{"formula": "amorphous HfO2 with 6.7 OH per nm²", "case": "reaction [C3H7O]* + Hf(NMe2)4 → NMe2* + [C3H7O]Hf(NMe2)3 (Hf(NMe2)4 = tetrakis(dimethylamido)hafnium) at a full inhibitor layer of isopropanol (bound by iPrOH + OH* → C3H7O* + H2O; 5.0 per nm²), less one molecule per cell,, 1.19 nm² cell", "xc": "r2SCAN+rVV10", "remark": "not checked against measurements; an unconfirmed saddle; one patch of a glass that a learned potential made", "saddle-point energy relative to the isolated reactants [eV]": 2.06, "barrier height measured from the adsorbed state [eV]": 2.79}